DFT results

| crystal | case | theory | remark | result |
|---|---|---|---|---|
| Si2H6 adsorbed on Cl-terminated Si(100)-(2×1) with one Cl per dimer atom | coverage 0.85 × 10¹⁴ cm⁻², molecular state | r2SCAN+rVV10 | at best metastable, as a reacted form is lower in r2SCAN+rVV10; some Bader basins are ill defined | net Bader charge of the adsorbate 0.01 e |
| GaEt3 adsorbed on Si0.5Ge0.5(100), with OH on each dimer's Si and H on its Ge, on alternate sides of the row | coverage 0.82 × 10¹⁴ cm⁻², molecular state | r2SCAN+rVV10 | one random arrangement of the alloy | net Bader charge of the adsorbate -0.03 e; adsorption-induced vacuum level shift 0.33 eV |
| RuO4 adsorbed on hydroxylated α-Al2O3(0001), with 15.3 bridging OH per nm² | coverage 0.73 per nm², intact | r2SCAN+rVV10 | the gap nearly closes, so it's sensitive to the cell and method | net Bader charge of the adsorbate -0.10 e; adsorption-induced vacuum level shift 0.25 eV |
| cyclo[CCHCH(O)CHCH] adsorbed on Mo(321) | - | rev-vdW-DF2 | - | net Bader charge of the adsorbate -2.10 e; work function change upon adsorption at one adsorbate per 1.11 nm² -0.28 eV; wavenumber of the stiffest harmonic adsorbate mode 2998 cm⁻¹ |
| adsorbed ZrCl4 on fluorinated monoclinic-phase HfO2(001) with a bridging F density of 7.6 nm⁻² | coverage 0.95 × 10¹⁴ cm⁻², molecular state | r2SCAN+rVV10 | one of several forms of this termination; the surface is metastable, as it has a lower form | net Bader charge of the adsorbate 0.04 e; adsorption-induced vacuum level shift 0.56 eV |
| CH2OH adsorbed on (0001)-oriented Ru precovered with ethylbenzene at 1.3 × 10¹⁴ molecules/cm² | 1.59 nm² cell, PhEt: ethylbenzene | rev-vdW-DF2 | - | net Bader charge of the adsorbate -0.33 e; ΔΦ_ads -0.13 eV; wavenumber of the stiffest harmonic adsorbate mode 3444 cm⁻¹ |
| CH3NH* on Hf/N-terminated HfN(100) | - | rev-vdW-DF2 | the program warned about an electronic state | net Bader charge of the adsorbate -0.67 e; work function change upon adsorption at one adsorbate per 1.03 nm² -0.03 eV; wavenumber of the stiffest harmonic adsorbate mode 3336 cm⁻¹ |
| CFCO on Cu(111) | - | rev-vdW-DF2 | - | net Bader charge of the adsorbate -0.82 e; work function change upon adsorption at one adsorbate per 0.9 nm² 0.60 eV; wavenumber of the stiffest harmonic adsorbate mode 1577 cm⁻¹ |